First-principles data

* a free-standing (001) film of 6 cation layers cut from monoclinic (P21/c) Hf0.5Zr0.5O2, Hf and Zr in alternate planes, 2×1 cell, bare, doped with 2 Dy for Hf and 1 O vacancy per 53 Å² cell, dopants in the outermost cation layer at the face with the lower vacuum level before doping: LDA on r2SCAN+rVV10 geometries (remark: the same calculation in r2SCAN+rVV10 missed its lab check) Dy segregation energy relative to the film center, negative when favorable -0.944 eV per Dy
* a free-standing (101) film of 6 cation layers cut from anatase (I41/amd) TiO2, 2×1 cell, bare, doped with 2 Dy for Ti and 1 O vacancy per 39 Å² cell, dopants in the second cation layer: LDA on r2SCAN+rVV10 geometries (remark: the same calculation in r2SCAN+rVV10 missed its lab check) Dy segregation energy relative to the film center, negative when favorable -0.177 eV per Dy